First-principles data

Crystal; Symmetry; System; Method; Remark; Result
β-Si3N4(0001) with NH2 and NH coverages of 6.0 and 6.0 nm⁻²; -; etch step (*N)2(*NH)Si(CH3) + H2O(g) → (*N)2Si(CH3)(OH)···*NH2 (H2O adding across the Si-N back bond (to *NH)), cell area 1.50 nm²; transition-state theory on r2SCAN+rVV10; this method missed its lab check on barriers; "log base 10 of the number of barrier crossings per second per open site from the gas at 25 °C and 1 Torr -24.9; log base 10 of the number of barrier crossings per second per open site from the gas at 250 °C and 1 Torr -13.6; log base 10 of the number of barrier crossings per second per open site from the gas at 600 °C and 1 Torr -7.4; log10(k/s⁻¹) for barrier crossing from the adsorbed state at 25 °C -22.7; log10(k/s⁻¹) for barrier crossing from the adsorbed state at 250 °C -7.8; log10(k/s⁻¹) for barrier crossing from the adsorbed state at 600 °C 0.1"
surface reaction N2H4* + F* ⟶ NH2NH* + HF* on the Mo(110) slab; -; -; RPBE//rev-vdW-DF2; a lower minimum lies just before the saddle; ETS − EIS, with the reactants adsorbed separately as the initial state 0.80 eV
adsorbate-free Ru(0001); -; "band of the bend of CH bonded to two C and Ru (the 6th highest in wavenumber of 7 such; 2 modes per cell) at the reacting site after the step aniline → NHPh* + H* (aniline dissociates at a bond to H), 1.0 nm² surface cell"; rev-vdW-DF2; "such values missed their lab check in r2SCAN+rVV10; the product may have lower forms"; mean harmonic wavenumber weighted by IR intensity 848 cm-1
H interstitial in an amorphous In-Zn mixed oxide (In:Zn = 1:5 by moles of metal); -; 150-atom model no. 5; HISS; "a learned potential made the glass; the activation energy is too high, to judge by measurements"; long-range migration enthalpy Em from the ground-state site, q = +1 1.32 eV
surface step AlH(CH3)2Cl* + Rh(CO)2* → Al(CH3)2Cl* + RhH(CO)2* on the Al/Rh-terminated (110) face of RhAl; -; -; r2SCAN+rVV10//rev-vdW-DF2; "this method puts whole depositions too far uphill; a bond is so stretched that an adsorbate may be little more than its pieces"; reaction energy with each species adsorbed separately 0.53 eV
Si-adsorbed fcc Rh(111), 1 Si atom per simulation cell; -; in-plane cell area 100 Å²; PBEsol + Boltzmann transport; the same calculation in r2SCAN missed its lab check; "diffusivity of surface scattering, 1 - p (0 if perfectly specular) 0.740; slope of film resistivity versus inverse thickness per surface, thick-film limit 3.86 μΩ cm nm; cross section for diffuse scattering per defect 11.8 Å²; defect contribution to resistivity times film thickness, relative to the clean surface and normalized to 1 defect/nm² 0.61 μΩ cm nm"
InP; F-43m; shear plane (110), shear direction [001], remaining stresses zero; DFT (r2SCAN); -; minimum phonon frequency over q-points commensurate with a small supercell at a shear strain of 26.2% (excluding acoustic modes at Γ, imaginary given as negative) 1.36 THz
C out-diffusion at the Al/Ni-terminated NiAl(110) surface; -; 1.4 C atoms/nm², from the lowest-energy site at a depth of 2.15–4.3 Å to the lowest-energy site within 2.15 Å below the surface; r2SCAN+rVV10 + harmonic transition-state theory on rescaled rev-vdW-DF2 geometries and vibrations; "not checked against measurements; a whole plane shifted sideways, so it may depend on the slab's size"; "log₁₀[k(200 °C)/s⁻¹] 12.2; log₁₀[k(300 °C)/s⁻¹] 12.3; log₁₀[k(400 °C)/s⁻¹] 12.5"
AlN; P63mc; recoiling N atom, wurtzite structure, bonded to 4 Al, 192-atom cell at 0 K, kicked along [0.19 0.81 -1 0.17], 14° from pointing at a bonded neighbour, on a line that passes 0.4 Å from the Al atom 1.8 Å ahead, one trajectory after a recoil of 61.6 eV; RPBE on r2SCAN geometries; not checked against measurements; trajectory's peak potential energy above that of the defect-free crystal 42.96 eV
single gas-phase pair of neutral Si and Mo atoms; -; lowest state found, impact parameter b = 0, vs. Ecm; scalar-relativistic MP2; "not checked against measurements; less sure, as one determinant describes the pair poorly"; closest-approach distance at 30 eV 1.270 angstrom
gas-phase reaction CHCNH2 → CHCNH + H; -; -; ωB97M(2)//PBE0-D3(BJ); -; molar reaction enthalpy at 298 K 364.9 kJ mol⁻¹
clean copper (111) surface; -; "reaction [C6H5S]* + HfCp(NMe2)3 → NMe2* + [C6H5S]Hf(C5H5)(NMe2)2 (HfCp(NMe2)3 = (cyclopentadienyl)tris(dimethylamido)hafnium) at a full inhibitor layer of benzenethiol (bound by PhSH → C6H5S* + ½ H2; 5.4 per nm²), less one molecule per cell,, surface cell area 1.48 nm²"; rev-vdW-DF2//r2SCAN+rVV10; "not checked against measurements; a higher saddle may lie on the way; a surface atom is drawn up, over an unknown barrier; an inhibitor lifts off the surface, over an unknown barrier; from a constrained structure, not a true saddle"; "energy of the transition state with respect to the separated reactants 1.43 eV; surface reaction barrier starting from the adsorbed state 2.01 eV"